First-principles data

Calculations on Co₆Ni₂SiGe₃ (Pm) with r2SCAN yield a density of states within about 0.4 eV of the Fermi level of 0.589 states/eV per atom, a spin polarisation near the Fermi level of -31.20 %, a largest spin moment on one atom of 1.263 μB and an energy of mixing from Co3NiGe2 and Co3NiSi2 in the Pm structure of 8.567 meV/atom. Calculations on a sheet of ScSbSeTe₂ with PBEsol (remark: doubtful) yield an electron affinity of 3.53 eV. Calculations on oxygen substituting for fluorine in H₄PF (P6₃mc) (on 1 of 6 sublattice sites) with PBEsol yield a substitution energy of 1.99 eV. With LDA, we obtain for Mg₃Hg₂S₂Te₃ (Cm) a density of 5.398 g/cm³, a mean distance to the nearest neighbour of 2.574 Å, a lattice constant a of 22.69 Å, a lattice constant b of 4.340 Å, a lattice constant c of 5.961 Å and a β of the conventional cell of 105.1 °. With PBE, we obtain for Hg substituting for Ga (site 5 of 5) in Ga5AlAs6 (P3m1) (1 in 15) a substitution energy of 1.51 eV. Calculations on a neutral vacant oxygen site (next to 1 Ga and 3 In) in ScInGa₂O₆ (P3m1) (periodic cell with 30 atoms) with r2SCANh yield a calculated widest gap near the Fermi level of 1.482 eV and a calculated gap between filled and empty levels of 1.278 eV. With r2SCAN+D3(BJ), we obtain for a neutral silicon antisite on the tin site (4-fold site) in Sn₂GeSiO₈ (I4̄) (24-atom cell, chemical potentials of the pure elements) (remark: doubtful: it includes the strain energy of another functional's geometry) a formation energy of -0.62 eV. With r2SCAN, we obtain for antimony substituting for selenium (next to 2 Pt and 1 Zr) in a sheet of ZrPt₂Se₃Te₃ (11.1% Sb-doped) a height between the outermost atoms of 3.581 Å, a mean distance from the doped site to its 3 nearest neighbours of 2.786 Å and a change in area per atom of -1.054 %.